Computed values

As4Fe2KMn2Na in Cmm2 by SevenNet-0 (machine-learned potential) -> formation energy from the elements -0.30 eV per atom
C4SiTi3 in P-43m by DFT (LDA) (remark: doubtful: it includes the strain energy of another functional's geometry) -> formation energy from the elements -0.05 eV per atom
ordered W0.5Mo0.5S2 in C2/m by DFT (LDA) (remark: doubtful: it includes the strain energy of another functional's geometry) -> formation energy from the elements -1.06 eV per atom
Cu3SSe3Ta in R3m by PET-OMat-S+D3(BJ) (machine-learned potential) -> formation energy from the elements -0.47 eV per atom
Al3AsB2GaP5 in Cm by WC (remark: doubtful: it includes the strain energy of another functional's geometry) -> formation energy from the elements -0.30 eV per atom
HfN3Ti2 in I4/mmm by MACE-MPA-0 (machine-learned potential) -> formation energy from the elements -1.78 eV per atom
Cr5S3Te5 in Cm by SevenNet-l3i5 (machine-learned potential) -> formation energy from the elements -0.42 eV per atom
AlInO3 in R32 by SevenNet-l3i5+D3(BJ) (machine-learned potential) -> formation energy from the elements -2.29 eV per atom
Ni2P2S3Te3 in Cm, two-dimensional structure, thickness 1 layer by DFT (LDA) (remark: doubtful: it includes the strain energy of another functional's geometry) -> formation energy from the elements -0.10 eV per atom
ordered Ge1.5Si1.5N4 in P-6 by PW91 (remark: doubtful: it includes the strain energy of another functional's geometry) -> formation energy from the elements -0.63 eV per atom
alpha-aluminum(III) oxide by BLYP (remark: doubtful: it includes the strain energy of another functional's geometry) -> formation energy from the elements -3.27 eV per atom; vs observed: formation enthalpy -1670 kJ/mol (corundum, 293 K)
TaNb2Ge6 in C222 by DFT-PBE -> formation energy from the elements -0.31 eV per atom
SnSiO4 in I41/amd by LAK (remark: doubtful: it includes the strain energy of another functional's geometry) -> formation energy from the elements -2.38 eV per atom
HfLa2O7Zr in Imma by DFT-r2SCAN -> formation energy from the elements -3.83 eV per atom
BeHg2Te5Zn2 in R3m by DFT-PBE -> formation energy from the elements -0.26 eV per atom
epsilon-AuSn2 by MACE-MPA-0 (machine-learned potential) -> formation energy from the elements -0.13 eV per atom; vs observed: formation enthalpy -42.43 kJ/mol (ε, 273 K)
Pt2Pd4GeSi2 in Amm2 by DFT-r2SCAN (remark: doubtful: it includes the strain energy of another functional's geometry) -> formation energy from the elements -0.61 eV per atom
WMo3Te6S2 in Pm by DFT-r2SCAN (remark: doubtful: it includes the strain energy of another functional's geometry) -> formation energy from the elements -0.42 eV per atom
In7Te10 in R32 by PET-OMat-S (machine-learned potential) -> formation energy from the elements -0.33 eV per atom
GaInO6Sc2 in Cm by MACE-MPA-0 (machine-learned potential) -> formation energy from the elements -2.69 eV per atom
Co4Fe2MnNi5 in Pmmm by PET-OMat-S (machine-learned potential) -> formation energy from the elements -0.04 eV per atom
CIn2Te in R3m by DFT-PBEsol -> formation energy from the elements 0.50 eV per atom
Rb2Tl2BrCl5 in I4mm by MACE-MPA-0 (machine-learned potential) -> formation energy from the elements -1.37 eV per atom
ordered Sn0.25Si0.75 in P3m1 by DFT-PBE -> formation energy from the elements 0.15 eV per atom